orthorhombic Zn₂Yb (space group Imma) was studied in DFT (r2SCAN), where its formation energy equals -0.39 eV/atom.

Within DFT (r2SCAN), orthorhombic RhNi₄La (space group Cmmm) is found to have a formation energy of -0.29 eV/atom.

chalcopyrite copper aluminium disulphide was studied in DFT (r2SCAN), where its formation energy equals -0.97 eV/atom.

Within DFT (r2SCAN), orthorhombic Zn₂GeO₄ (zinc orthogermanate) (space group Pnma) is found to have a formation energy of -1.72 eV/atom.

Within DFT (r2SCAN), GeW6O18 (space group Amm2) is found to have a formation energy of -2.19 eV/atom.

trigonal In₂Ca₂S₅ (space group P3̄m1) was studied in rev-vdW-DF2, where its formation energy equals -1.33 eV/atom.

Within DFT (r2SCAN), Ho2Mo2C3 (space group C2/m) is found to have a formation energy of -0.48 eV/atom.

cubic Zn₂La₄N (space group Fd3̄m) was studied in DFT (r2SCAN), where its formation energy equals -0.60 eV/atom.

monoclinic CuAgSe₄ (space group P2₁/m) was studied in rev-vdW-DF2, where its formation energy equals -0.06 eV/atom.

Within r2SCAN+rVV10, rhombohedral BiNa₂Cs₂ (space group R3̄m) is found to have a formation energy of -0.37 eV/atom.

Within DFT (r2SCAN), monoclinic Ti₅HfN₅ (space group Cm) is found to have a formation energy of -1.83 eV/atom.

1T-tantalum(IV) selenide (space group P3̄m1) was studied in r2SCAN+D4, where its formation energy equals -0.92 eV/atom.